Calculated properties

With RPBE//rev-vdW-DF2, we obtain for the decomposition of chemisorbed or physisorbed COH to surface-bound CO and H on Al/Ru-terminated RuAl(110) a barrier height from the adsorbed reactant to the transition state of 0.92 eV.

With rev-vdW-DF2//r2SCAN+rVV10, we obtain for the etch step Cl2(g) → Cl (held as an anion, near the surface but with no covalent bond to it) + Cl (on the site's own Ge and its neighbour Si), with the surface's Ge-Si (the named bond) parted (the first reaction of Cl2 near the Ge-Si dimer bond of (*Si)2(*SiCl)GeCl) on Si0.5Ge0.5(100) 2×1 with a single Cl bonded to each dimer atom (near the site: one Si atom starts bonded to Cl at 2.04, Ge at 2.38, Ge at 2.39, Ge at 2.46 Å, 1.22 nm² cell) (remark: r2SCAN+rVV10 missed its lab check on barriers; another bond may react more easily; one random arrangement of the alloy) a reaction barrier with respect to the adsorbed reactant of 0.45 eV, a transition-state energy vs. reactants at infinite separation of 0.26 eV, a reverse reaction barrier of 0.51 eV and an overall energy barrier (largest energy rise from any state to any later state) of 0.45 eV.

With r²SCAN, we obtain for an O atom (bonded to 1 Ga and 3 Zn at 1.87 to 2.18 Å) (the higher in coupling of 2 such) in amorphous Ga-Zn-O with Ga:Zn = 1:2 (pristine, quenched model 4) (remark: such values missed their lab check; a learned potential made the glass) a ¹⁷O QCC (C_Q) of 2.26 MHz and a ηQ of 0.24.

Calculations on the aqueous cleavage of the Si-Br bond of Si(SiH3)3-Br (a cluster model of silicon after a halogen's etch) by water (helped by F⁻) (associative pathway, 3 additional explicit waters, etchant concentration 1 mol/L) with LC-ωPBE-D3(BJ)/SMD//B3LYP-D4 (remark: this method missed its lab check; rough, as its top isn't a saddle) yield a Gibbs free energy barrier at 25 °C (largest rise from the reactants or any preceding minimum) of 25.5 kJ mol⁻¹ and a log₁₀(k_TST/s⁻¹) per bond (25 °C, [etchant] = 1 M) of 8.3.

With r2SCAN on HSE06 geometries, we obtain for Al on Sn's site next to F on O's site in rutile SnO2 (space group P42/mnm) (charge +1, spin 1/2, about Cs symmetry, nucleus: Sn with 6 O at 2.02 to 2.24 Å, 2.24 Å from the atom with the most spin) a net unpaired spin inside the atomic Voronoi polyhedron of -0.006 electrons.

With harmonic transition-state theory on optB88-vdW//rev-vdW-DF2, we obtain for the reaction Ni(iPr-dad)2* → Ni(iPr-dad)* + iPr-dad* on Al/Ni-terminated NiAl(110) precovered with 0.6 iPr-dad per nm² (1.64 nm² cell, iPr-dad: 1,4-diisopropyl-1,4-diazabutadiene) (remark: the same calculation in rev-vdW-DF2 missed its lab check on clean surfaces' barriers; the path may rise further; only an estimate, as no saddle converged; may be too fast, as any rise to the separated fragments isn't counted) a log10(kf/s⁻¹) at 200 °C of -1.8, a log10(kf/s⁻¹) at 300 °C of 0.4 and a log10(kf/s⁻¹) at 400 °C of 1.9.

With DD-PBE0 on HSE06 geometries, we obtain for Co on Hf's site in HfZrO4 (space group Pc) (polar orthorhombic phase, Hf and Zr in alternate (001) planes, charge -1, spin 2, about C1 symmetry, nucleus: O with 1 Co at 2.01 Å, 1 Hf at 2.02 Å and 1 Zr at 2.13 Å, 2.01 Å from the atom with the most spin) a ¹⁷O Fermi contact term of -14.8 MHz, an anisotropic ¹⁷O hyperfine coupling constant b (A∥ = a + 2b) of -4.11 MHz, an eQV_zz/h at the ¹⁷O nucleus of -2.17 MHz and a net unpaired spin inside the atomic Voronoi polyhedron of 0.124 electrons.

With HSE, we obtain for substitutional Zn on an In site with added H near the amorphous HfO2/amorphous In2O3 interface (z = 3.1 Å into amorphous In2O3, with z = 0 at interface 1) (remark: one site in one model; the glass itself may hold the carrier; involves a charge at which the stack's own anions bond to each other; its depth differs with its charge; this method missed its lab check) a +2/0 CTL referenced to the VBM of amorphous In2O3 of 1.30 eV.